tetragonal MnCo4Ga5 (P4/mmm), (110) facet, slab thickness = 7.9 Å by LDA (remark: doubtful: it includes the strain energy of another functional's geometry) → surface energy 2.04 J/m2
Cu2ZnSnS4 (I-4), Cd substituting for Sn, 1 in 4 by r2SCAN → substitution energy 0.32 eV
rhombohedral MgFe6Ge4 (R-3m), (0001) facet, slab thickness = 19.5 Å by PBEsol → work function 4.77 eV
Cs2VF4 (I4/mmm), (100) surface, 6.3 Å film by r2SCAN+D3(BJ)-ATM (remark: not the ground state; doubtful: it includes the strain energy of another functional's geometry) → surface energy 0.52 J/m2
Fe3AlSi2 (P4/mmm), (110) surface, 3.9 Å film by HSE06 → density of states within about 0.2 eV of the Fermi level 0.317 states/eV per atom, spin polarisation near the Fermi level -21.14 %, largest spin moment on one atom 2.813 μB
monoclinic CrWN2 (Cm), substitutional Fe impurity at the Cr site (Fe_Cr), 1 out of 8 by r2SCAN → density of states within about 0.4 eV of the Fermi level 0.357 states/eV per atom, spin polarisation near the Fermi level 9.12 %, net spin moment of the cell 0.372 μB, largest spin moment on one atom 2.958 μB
tetragonal Ti4Ru5Sn (P4/mmm) by HISS → calculated band gap 0.00 eV
AlB2-type ScB2 (P6/mmm), W substituting for Sc, 1 in 8 by r2SCAN → density of states within about 0.4 eV of the Fermi level 0.208 states/eV per atom
tetragonal Sr4BiTe2Br (I4/mmm), neutral vacant Br site (Va_Br), periodic cell with 32 atoms by r2SCAN → net spin moment of the cell 1 μB, largest spin moment on one atom 0.031 μB
rhombohedral Co3Ni (R-3m) by PBEsol → net magnetic moment 1.36 μB/atom
tetragonal Ru2Co3Al5 (P4/mmm), neutral vacant Co site (Va_Co) (14-fold site), 40-atom cell, chemical potentials of the pure elements by GAM (remark: doubtful: it includes the strain energy of another functional's geometry) → formation energy 2.59 eV
Ca3W2N6 (I4/mmm), (101) surface, 3.8 Å film by r2SCAN → calculated band gap 2.52 eV
orthorhombic Hf3NiGe2 (Pnma) by MACE-MPA-0 (machine-learned potential) → bulk modulus 127 GPa
tetragonal LiZnPO4 (I-4), substitutional Sn impurity at the P site (Sn_P), 1 out of 5 by r2SCAN → lattice constant a 4.680 Å, lattice constant c 7.844 Å, mean distance from the doped site to its 4 nearest neighbours 1.949 Å, change in volume per atom 4.330 %
TaNbNi2Pt2 (Pmm2) by r2SCAN → density of states within about 0.4 eV of the Fermi level 0.629 states/eV per atom
monoclinic Ge2SbTe4 (C2/m) by PBEsol → elastic Debye temperature 169.2 K
rhombohedral LaAg8Te6 (R-3), (11-20) facet, slab thickness = 7.6 Å by HSE06 (remark: doubtful: it includes the strain energy of another functional's geometry) → surface energy 0.31 J/m2
trigonal Cs2Sb2Al2O7 (P-3m1), (10-10) facet, slab thickness = 9.9 Å by PBEsol → surface energy 1.03 J/m2
A15 Cr3Pt (Pm-3n), substitutional Re impurity at the Pt site (Re_Pt), 25% Re-doped by MS0 → density of states within about 0.4 eV of the Fermi level 1.175 states/eV per atom
tetragonal PtNi5Al6 (P4/mmm), neutral vacant Al site (Va_Al) (site 2 of 3), 48-atom cell, chemical potentials of the pure elements by PBEsol → formation energy 1.95 eV
orthorhombic Pb5S2Se3 (Immm), neutral vacant Se site (Va_Se) (site 1 of 2), 30-atom cell, chemical potentials of the pure elements by HSE06 (remark: doubtful: it includes the strain energy of another functional's geometry) → formation energy 2.43 eV
ScFe4Ga (F-43m), Nb substituting for Sc, 1 in 4 by HISS (remark: doubtful) → net spin moment of the cell 40.81 μB
monoclinic In4HgTe3 (P2/c) by HSE06 → density of states within about 0.4 eV of the Fermi level 0.322 states/eV per atom
Sc3CuZn3Si2 (P-62m) by r2SCAN-L → volume 16.2 Å³/atom